Calculated properties

compound; space group; theory; average interband contribution to Im(ε) in the 800–2500 nm range
RhZnAl₄; I4₁/amd; r²SCAN; 31
ZrMoSi; Pnma; r²SCAN; 36
YB2C; Pbam; r²SCAN; 16
Ca₄HgCdPb₂; R3̄m; r²SCAN; 53
Sr₂Zn₃AlSi₄; P4̄m2; r²SCAN; 15
MgZrCdTl; Pmmm; r²SCAN; 21
HfZrCuSi₄; Cmcm; r²SCAN; 33
NbRu₂Pd; P4/mmm; r²SCAN; 42
YRu₄B₄; I4₁/acd; r²SCAN; 29
HfZrO; P2₁/c; r²SCAN; 26
Ti₃Ni₄Zn; R3̄m; r²SCAN; 28
ZrTa₅C₅; C2/m; r²SCAN; 33
CaAg₂Ga₃; P6/mmm; r²SCAN; 35
ordered Hf₀.₅Zr₂.₅Si₂; P4/m; r²SCAN; 29
V₂C; Pbcn; r²SCAN; 45
Nb₂Co₂Ga; Immm; r²SCAN; 45